DFT results

Calculations on Al(C2H5)(MeCp) adsorbed on Al-terminated D023-ZrAl3(110) with optB88-vdW//rev-vdW-DF2 (remark: the same calculation in rev-vdW-DF2 missed its lab check; some starts fell apart, so it may be short-lived) yield an E_form (ref. Al(s), CH4(g), H2(g)) of 6.23 eV. Calculations on CH2CH(CH)O adsorbed on the Rh(100) surface with r²SCAN+rVV10//rev-vdW-DF2 (remark: the same calculation in rev-vdW-DF2 missed its lab check) yield an E_form (ref. CH4(g), H2O(g), H2(g)) of 3.14 eV.